First-principles data

Q: What does r2SCAN+D3(BJ) give for a neutral H interstitial in SnPtSSe3 (P3m1) (24-atom cell)?
A: The density of states within about 0.4 eV of the Fermi level is 0.264 states/eV per atom.

Q: What does MACE-MPA-0 (machine-learned potential) give for filled skutterudite YFe₄P₁₂?
A: The formation energy is -0.60 eV per atom.

Q: What does hybrid DFT (HSE06) give for Pd₃Au₂Al (010) (No. 65) (12.4 Å film) (remark: doubtful: it includes the strain energy of another functional's geometry)?
A: The surface energy is 1.41 J/m².

Task: estimate the DFT (r2SCAN) result for RhSb (001) (No. 62) (9.5 Å film).
Answer: mean distance to the nearest neighbour 2.595 Å, distance between the film's outermost nuclei 8.608 Å and shortest distance between two atoms 2.559 Å

Q: What does DFT (r2SCAN) give for an As substitutional on Se (As_Se) (site 3 of 3) in Mg₂CdSe₃ (No. 9) (16.7% As)?
A: The lattice constant a is 7.489 Å and the change in volume per atom is 0.476 %.

Q: What does r2SCAN+rVV10 give for Ir4Rh4Ni (I4/mmm)?
A: The volume is 13.5 Å³ per atom.

Q: What does OFR2 give for Y₃IrPdAgIn₃ (No. 143)?
A: The density of states within about 0.4 eV of the Fermi level is 0.555 states/eV per atom.

Q: What does DFT (r2SCAN) give for LuNiAl₂ (001) (No. 63) (13.5 Å film)?
A: The density of states within about 0.2 eV of the Fermi level is 0.486 states/eV per atom.

Q: What does DFT (r2SCAN) give for NaInSe₂ (No. 166)?
A: The lattice constant a is 3.997 Å, the lattice constant c is 20.84 Å, the density is 5.111 g/cm³, the mean distance to the nearest neighbour is 2.834 Å and the shortest distance between two atoms is 2.777 Å.
When NaInSe2 (R-3m) is measured, a = 3.972, c = 20.89 Å (CsCl2I type).

Task: estimate the optB88-vdW result for a neutral Ti-on-Rh antisite in TiRhP (P31m) (27-atom cell).
Answer: density of states within about 0.4 eV of the Fermi level 0.689 states/eV per atom

Task: estimate the DFT (PBEsol) result for ordered AgAlSe₁.₅S₀.₅ (No. 5).
Answer: mean electron effective mass 0.15 electron masses

Task: estimate the hybrid DFT (HSE06) result for MgZrSb (P4/nmm) (remark: doubtful: it includes the strain energy of another functional's geometry).
Answer: formation energy -0.66 eV per atom

Q: What does DFT (r2SCAN) give for an Y substitutional on Zr (Y_Zr) in Zr₃Ta₂Ge₃ (No. 193) (1 in 12)?
A: The density of states within about 0.4 eV of the Fermi level is 0.501 states/eV per atom.

Q: What does MS-PBEl give for the (010) surface of CuPS (Pnma) (8.8 Å film)?
A: The work function is 5.00 eV.

Q: What does DFT (LDA) give for an Au substitutional on Sc (Au_Sc) in orthorhombic perovskite YScO₃ (1 in 8)?
A: The net spin moment of the cell is 1.953 μB and the largest spin moment on one atom is 0.807 μB.

Task: estimate the DFT (r2SCAN) result for the neutral Ni vacancy (V_Ni) (site 3 of 3) in Fe₂CoNi₅ (No. 55) (32-atom cell).
Answer: density of states within about 0.4 eV of the Fermi level 0.581 states/eV per atom, spin polarisation near the Fermi level -52.99 %, net spin moment of the cell 44.24 μB and largest spin moment on one atom 3.159 μB

Q: What does WC give for the (010) surface of TaRh2 (Cmcm) (11.9 Å film) (remark: doubtful: it includes the strain energy of another functional's geometry)?
A: The surface energy is 2.85 J/m².

Q: What does mBEEF give for a neutral Sc vacancy in ScZrNi2 (Fm-3m) (32-atom cell, from the pure elements) (remark: doubtful: it includes the strain energy of another functional's geometry)?
A: The formation energy is 2.37 eV.

Q: What does DFT (LDA) give for AuAlS₂ (110) (No. 13) (12.6 Å film)?
A: The computed smallest direct gap is 1.306 eV.

Task: estimate the PET-MAD-S 1.6 (machine-learned potential) result for Pd₂Al (No. 139).
Answer: formation energy -0.80 eV per atom

Q: What does r2SCAN+SOC give for Ga₃NAsSb (010) (No. 8) (3.8 Å film) (remark: doubtful: it includes the strain energy of another functional's geometry)?
A: The surface energy is 0.35 J/m².

Task: estimate the DFT (r2SCAN) result for Ba2Ca7 (P-31m).
Answer: lattice constant a 7.036 Å and lattice constant c 9.970 Å

Q: What does HISS give for Sr₂ScAg₄Ge₃ (No. 115)?
A: The computed band gap is 0.00 eV.

Q: What does DFT (r2SCAN) give for Sn substituting for As (site 2 of 2) in Ca8As5S (I-4) (1 in 10)?
A: The density of states within about 0.4 eV of the Fermi level is 0.120 states/eV per atom.